Simulation summary

PBEsol ΔSCF on r²SCAN+rVV10 geometries gives a surface Zn atom (bonded to 4 O; 1.3 Å below the adsorbate-free surface's top heavy atom; Zn-O 1.95 to 2.11 Å; one of 2 alike) beside the adsorbed product of the step O-H* + O-GaMe2* → (O)2GaMe* + CH4 (earlier: GaMe3 binds at O-H and loses Me as CH4) on ZnO(0001) (wurtzite, hydroxylated, 5.6 bridging OH/nm²) (surface concentration Γ = 0.92 nm⁻²) (remark: its lab check passed, but had no case like this; the slab has an unscreened polarization field; the slab's own field lowers the top's lines by roughly 0.2 eV against the substrate's; its calibration, in a metal, may not carry over; the product may have lower forms) a binding energy E_b of the zinc 2p3/2 level with respect to the vacuum level of the surface without adsorbates (calibrated to one measured line) of 1024.59 eV.

HISS predicts that an O vacancy with added F near the interface of orthorhombic Hf0.5Zr0.5O2(100) on amorphous SiO2 (5.7 Å into the amorphous SiO2 from interface 1) (remark: one site in one model; the same calculation in HSE06 missed its lab check) has an E(+1/0) − E_v, orthorhombic Hf0.5Zr0.5O2 of 4.72 eV and an E(0/-1) − E_v, orthorhombic Hf0.5Zr0.5O2 of 6.05 eV.

DFT-r2SCAN gives an Ir interstitial (Ir_i) in zinc-blende gallium monoarsenide (ground-state structure at each charge state q) (remark: the spin is unsure) a ΔV_rel (q = +1, E_F = E_V) of 20.2 Å^3, a trace of the relaxation volume tensor for q = +1, E_F at the CBM of 37.9 Å^3, a lower bound over defect orientations of the formation energy change per unit tensile biaxial strain in the (001) plane, charge +1, Fermi level at VBM of -132 meV/%, a biaxial strain coefficient of the defect formation energy ((001) plane, tensile positive), highest value over all orientations, charge state +1, Fermi energy at the valence-band edge of -49 meV/%, a lowest slope of formation energy vs. tensile strain among defect orientations, uniaxial stress along [110], charge +1, Fermi level at the valence band maximum of -92 meV/% and a max. dE_f/dε over orientations (uniaxial stress ∥ [110], tensile ε > 0, q = +1, E_F = E_VBM) of 6 meV/%.

rev-vdW-DF2 gives a cluster of 6 Mo atoms on the bare monoclinic WO3(001) surface (lowest-energy geometry found, no chemical reaction with the support) (remark: the same calculation in r2SCAN+rVV10 missed its lab check; an atom lies within the surface; includes a change of depth between the clusters; rests on an intact structure that is metastable against reacting with the surface) a dissociation energy into adsorbed 3-atom and 3-atom clusters of 0.30 eV.

DFT-HSE06 predicts that Pd on C's site in C in Fd-3m (charge 0, spin 1, about C3v symmetry, nucleus: C with 4 C at 1.51 to 1.56 Å and 1 Pd at 2.49 Å, 2.49 Å from the atom with the most spin, mean of 3 alike) has a ¹³C hyperfine tensor eigenvalue with the smallest absolute value of -6.25 MHz, a principal ¹³C hyperfine coupling constant of intermediate magnitude of -7.05 MHz, an A(¹³C) principal value (largest in magnitude) of -7.80 MHz and a core contribution to A_iso(¹³C) of 0.83 MHz.

optB88-vdW//rev-vdW-DF2 predicts that the elementary step Al(CH3)ClI* → AlClI* + CH3* on the Al-terminated D0₂₃-ZrAl3(110) slab (remark: the same calculation in rev-vdW-DF2 missed its lab check) has a forward activation barrier from the adsorbed reactant of 0.27 eV and a transition-state level on the energy profile, with the gas-phase reactant as zero of -1.73 eV.

r²SCAN ΔSCF gives a Ti atom (bonded to 6 N at 1.96 to 2.34 Å; bonded to the added N; 0.3 Å into the electrode from the electrode's outer plane) at N on O's site (1.5 Å into the monoclinic HfO2(010) from the electrode's outer plane) in a stack of O-enriched TiN(001)/monoclinic HfO2(010)/TiN(001) heterostructure (O excess of 7.5 nm⁻²) (remark: atoms' shifts narrowly missed their lab check; one small model of the interface; includes a wider rearrangement of the stack) a Ti 2p3/2 core-electron binding energy (CEBE) from the Fermi level, with one-line calibration to experiment of 455.20 eV and a Ti 2p CLS vs. the average BE in the defect-free electrode interior of 0.05 eV.

PBE0-D3(BJ)//ωB97X-D3(BJ) gives the gas-phase ion-pair formation e⁻ + TePhCl → TeCl⁻ + Ph⁺ + e⁻ (remark: not checked against measurements) a thermochemical threshold E_th(0 K) of 8.65 eV.